Calculated properties

Q: What does GGA-PBEsol give for a neutral N-on-C antisite in Ti2CN (R-3m) (28-atom cell)?
A: The DOS within ~0.4 eV of E_F is 0.321 states/eV per atom.

Q: What does DFT-LDA give for substitutional Ni on the Al site (Ni_Al) in intermetallic VMn2Al (Fm-3m, cubic) (Ni doping level: 25%) (remark: doubtful)?
A: The DOS within ~0.4 eV of E_F is 0.970 states/eV per atom, the spin polarization near the Fermi level is -42.97 %, the total magnetic moment per cell is 11.09 Bohr magnetons and the highest spin moment of any atom is 1.819 Bohr magnetons.

Q: What does GGA-PBE give for substitutional Cs on the Ba site (Cs_Ba) in barium yttrium copper oxide Ba2YCu3O8 (P4/mmm, tetragonal) (1 out of 4)?
A: The DOS within ~0.4 eV of E_F is 0.602 states/eV per atom.

Task: estimate the r2SCAN+D3(BJ) result for substitutional O on the N site (O_N) (site 2 of 3) in hafnium titanium nitride HfTi4N5 (R-3m, rhombohedral) (1 out of 20).
Answer: DOS within ~0.4 eV of E_F 0.380 states/eV per atom

Task: estimate the GGA-PBEsol result for a neutral Hf vacancy defect (Vac_Hf) in hafnium zirconium titanium nitride HfZrTiN3 (P3m1, trigonal) (periodic cell with 24 atoms).
Answer: DOS within ~0.4 eV of E_F 0.315 states/eV per atom

Q: What does GGA-PBEsol give for a neutral Th vacancy defect (Vac_Th) in intermetallic ThIrGa (P31m, trigonal) (periodic cell with 27 atoms)?
A: The DOS within ~0.4 eV of E_F is 0.679 states/eV per atom.

Q: What does GGA-PBE give for substitutional As on the Se site (As_Se) (10-fold site) in a sheet of PdTa2S4Se2 (As doping level: 16.7%)?
A: The DOS within ~0.4 eV of E_F is 0.262 states/eV per atom.

Task: estimate the DFT-LDA result for a neutral Ge vacancy defect (Vac_Ge) (next to 1 Ge and 3 Sn) in SnGeSi (P3m1, trigonal) (periodic cell with 24 atoms).
Answer: DOS within ~0.4 eV of E_F 0.226 states/eV per atom

Q: What does GGA-PBEsol give for Sn substituting for Al in Zr5Al2C3 (R-3m) (16.7% Sn)?
A: The DOS within ~0.4 eV of E_F is 0.323 states/eV per atom.

Task: estimate the r²SCAN result for substitutional Mo on the Zr site (Mo_Zr) in rock-salt ZrN (Fm-3m, cubic) (1 out of 16).
Answer: DOS within ~0.4 eV of E_F 0.316 states/eV per atom

Q: What does GGA-PBEsol give for a neutral Y vacancy in YTh3 (Pm-3m) (32-atom cell)?
A: The DOS within ~0.4 eV of E_F is 1.632 states/eV per atom.

Task: estimate the PBEsol+D3 result for SnPb2CGe2 (C2, monoclinic).
Answer: DOS within ~0.4 eV of E_F 0.243 states/eV per atom

Task: estimate the r2SCAN+SOC result for Zn substituting for B in BAlSb2 (R3m) (1 in 7).
Answer: DOS within ~0.4 eV of E_F 0.113 states/eV per atom

Task: estimate the GGA-PBEsol result for NbWGeSi3 (Pm, monoclinic).
Answer: DOS within ~0.4 eV of E_F 0.267 states/eV per atom

Task: estimate the GGA-PBE result for a neutral Pt-on-Si antisite (Pt_Si) in platinum palladium silicide PtPdSi (I-4m2, tetragonal) (periodic cell with 24 atoms).
Answer: DOS within ~0.4 eV of E_F 0.416 states/eV per atom

Task: estimate the GGA-PBEsol result for a neutral Cl vacancy defect (Vac_Cl) in ScCu2N2Cl (P-6m2, hexagonal) (periodic cell with 24 atoms).
Answer: DOS within ~0.4 eV of E_F 0.763 states/eV per atom

Task: estimate the r2SCAN+SOC result for substitutional Sc on the Hf site (Sc_Hf) in D023 HfAl3 (1 out of 10).
Answer: DOS within ~0.4 eV of E_F 0.260 states/eV per atom

Task: estimate the r²SCAN result for substitutional S on the C site (S_C) in Hf5C2N3 (C2/m, monoclinic) (1 out of 6).
Answer: DOS within ~0.4 eV of E_F 0.246 states/eV per atom

Q: What does GGA-PBEsol give for substitutional Na on the Zr site (Na_Zr) in intermetallic Zr2V3Fe (R-3m, rhombohedral) (1 out of 8)?
A: The DOS within ~0.4 eV of E_F is 1.114 states/eV per atom.

Q: What does r2SCAN+rVV10 give for substitutional C on the N site (C_N) (next to 6 Zr) in hafnium zirconium nitride HfZr5N6 (C2/m, monoclinic) (C doping level: 8.33%)?
A: The DOS within ~0.4 eV of E_F is 0.306 states/eV per atom.

Q: What does r²SCAN give for intermetallic TaNb3Co8 (R3m, rhombohedral)?
A: The DOS within ~0.4 eV of E_F is 1.397 states/eV per atom.

Q: What does GGA-PBEsol give for the gold indium selenide AuInSe2 (R3m, rhombohedral)?
A: The DOS within ~0.4 eV of E_F is 0.207 states/eV per atom.

Q: What does GGA-PBE give for intermetallic Co2NiAgAl4 (Pmmm, orthorhombic)?
A: The DOS within ~0.4 eV of E_F is 0.455 states/eV per atom, the spin polarization near the Fermi level is -0.11 % and the highest spin moment of any atom is 0.516 Bohr magnetons.

Task: estimate the GGA-PBE result for a free-standing 2D crystal of SbVTe3Se.
Answer: DOS within ~0.4 eV of E_F 0.531 states/eV per atom, spin polarization near the Fermi level 39.17 % and highest spin moment of any atom 1.162 Bohr magnetons

Q: What does GGA-PBE give for the nickel cadmium oxide Ni2CdO4 (I41/a, tetragonal)?
A: The DOS within ~0.4 eV of E_F is 0.249 states/eV per atom, the spin polarization near the Fermi level is 77.31 % and the highest spin moment of any atom is 0.758 Bohr magnetons.

Task: estimate the GGA-PBEsol result for a neutral Co-on-Ta antisite (Co_Ta) in gamma′-TaCo3 (periodic cell with 32 atoms) (remark: doubtful).
Answer: DOS within ~0.4 eV of E_F 1.013 states/eV per atom and spin polarization near the Fermi level -35.14 %

Q: What does r²SCAN give for hcp Pd (P63/mmc) (remark: doubtful)?
A: The DOS within ~0.4 eV of E_F is 1.621 states/eV per atom.

Task: estimate the GGA-PBE result for the neutral Pt self-interstitial (Pt_i) in platinum nickel silicide PtNiSi2 (Pmc21, orthorhombic) (periodic cell with 32 atoms).
Answer: DOS within ~0.4 eV of E_F 0.262 states/eV per atom

Task: estimate the PBEsol+D3 result for InBAs2 (P-4m2).
Answer: DOS within ~0.4 eV of E_F 0.091 states/eV per atom

Q: What does GGA-PBE give for a neutral In vacancy (site 1 of 2) in In2Ga2As3Sb (R3m) (32-atom cell) (remark: doubtful)?
A: The DOS within ~0.4 eV of E_F is 0.281 states/eV per atom.

Task: estimate the rSCAN result for substitutional Ge on the Si site (Ge_Si) (10-fold site) in cobalt nickel silicide CoNiSi4 (R-3m, rhombohedral) (1 out of 16).
Answer: DOS within ~0.4 eV of E_F 0.177 states/eV per atom

Task: estimate the PBE+D3 result for Si2C (Imm2, orthorhombic).
Answer: DOS within ~0.4 eV of E_F 0.132 states/eV per atom